VMn2As4 [C2/m] by r2SCAN meta-GGA -> average net Bader charge per V atom 1.17 e, average net Bader charge per Mn atom 0.78 e, average net Bader charge per As atom -0.68 e
La3Pd3Cu2 [Cmcm] by r2SCAN meta-GGA -> number of electrons in occupied 5d states per La atom 2.1, occupied La 5d band center relative to the Fermi level -2.32 eV, number of electrons in occupied 4f states per La atom 0.2, occupied La 4f band center relative to the Fermi level -2.23 eV, number of electrons in occupied 4d states per Pd atom 9.3, occupied Pd 4d band center relative to the Fermi level -3.21 eV
Mg3CuAu2 [Cmmm] by r2SCAN meta-GGA -> nearest-neighbour Mg–Au distance 2.76 Å, nearest-neighbour Mg–Cu distance 2.77 Å
SrMg14MnO16 [Pmmm] by r2SCAN meta-GGA -> mean-field ordering temperature 176 K, ΘCW -171 K
C22H30N4O2 [P-1] by r²SCAN+rVV10 -> average volume per atom 8 A^3/atom
AgBiCr2O8 [P-3m1] by HSE06 hybrid DFT -> calculated minimum direct energy gap 3.10 eV, calculated energy gap including spin-orbit interaction 2.74 eV, calculated lowest direct bandgap including spin-orbit interaction 2.87 eV
Co2AsTe2 [P63/mmc] by r²SCAN+rVV10 -> incompressibility 58 GPa
Sr2InVO6 [Fm-3m] by r2SCAN meta-GGA -> electron DOS effective mass 5.9 m₀, CB effective density of states at 300 K 3.6e+20 cm⁻³, energy offset of the second conduction band from the first 0.30 eV, mh* 2.0 m₀, mdh* 5.6 m₀, effective density of states in the valence band at 300 K 3.3e+20 cm⁻³
Ag5Al2 [C2/c] by r2SCAN meta-GGA -> modulus of rigidity (G) 32.4 GPa, tensile modulus 88.5 GPa, Poisson ratio 0.36, crystallographic density Dx 8.48 g/cm^3, incompressibility K 108 GPa, universal anisotropy factor AU 0.38
CaPtSi [Pnma] by r2SCAN meta-GGA (remark: metallic, and in good metals electrons carry most of the heat) -> Pugh's ductility index (B/G) 2.62, speed of longitudinal sound waves 4.61 km s⁻¹, shear sound velocity 2.32 km s⁻¹, Debye-averaged speed of sound 2.60 km s⁻¹, Debye temperature θD 292 K, minimal lattice thermal conductivity (k_min) 0.73 W/m-K
Bi3CuO6 [P2/m] by r2SCAN meta-GGA -> C11 109 GPa, C12 71.6 GPa, C13 64.6 GPa, C22 246 GPa, C23 45.8 GPa, C33 175 GPa
HfZrRu [I4mm] by r2SCAN meta-GGA -> average net Bader charge per Hf atom 0.79 e, average net Bader charge per Zr atom 0.97 e, average net Bader charge per Ru atom -1.68 e